With r2SCAN meta-GGA, we obtain for the (100) face of orthorhombic FNb3O7 (space group Pmmn, No. 59) a surface formation energy of 0.63 J/m².

With r2SCAN meta-GGA, we obtain for the (001) face of tetragonal La3Mn4Sn4Sr (space group P4/nmm, No. 129) a surface formation energy of 0.36 J/m².

Calculations on the (010) face of orthorhombic CaGa2O4 (space group Pna21, No. 33) with r2SCAN meta-GGA yield a surface formation energy of 1.10 J/m².

Calculations on the (103) surface of TiZnSb2 (space group I-42d) with r2SCAN meta-GGA (remark: perhaps lowered by a distortion) yield a surface formation energy of 0.16 J/m².

With r2SCAN meta-GGA, we obtain for the (20-21) face of trigonal BaGe4O9 (space group P321, No. 150) a surface formation energy of 1.17 J/m².

Calculations on the (110) face of tetragonal CaIrRh (space group P4122, No. 91) with r2SCAN meta-GGA yield a surface formation energy of 1.76 J/m².

Calculations on the (30-32) face of hexagonal B3Sc (space group P6/mmm, No. 191) with r2SCAN meta-GGA yield a surface formation energy of 1.69 J/m².

With r2SCAN meta-GGA, we obtain for the (111) face of triclinic O9Pb2Re2 (space group P-1, No. 2) a surface formation energy of 0.18 J/m².